Calculated properties

Compound	System	Method	Remark	Activation energy for defect diffusion (charge +2, 100–400 °C) [eV]
oxygen vacancy in amorphous InGaZnO<sub>4</sub> (cooling rate 3 K/ps)	average of all samples	r²SCAN + transition-state theory	a learned potential made the glass; not checked against measurements	1.50